When monoclinic SnInPtCa (space group C2/m) is calculated with r²SCAN, the spectral position of the reflectivity minimum is 530 nm and the dip reflectivity R_dip is 50 %.
When MgIrGa4 (space group C2/m) is calculated with r²SCAN, the spectral position of the reflectivity minimum is 540 nm and the dip reflectivity R_dip is 57 %.
When orthorhombic ZnRhTb (space group Pnma) is calculated with r²SCAN, the spectral position of the reflectivity minimum is 440 nm and the dip reflectivity R_dip is 54 %.
When Zr5AuBi3 (space group P63/mcm) is calculated with r²SCAN, the spectral position of the reflectivity minimum is 400 nm and the dip reflectivity R_dip is 40 %.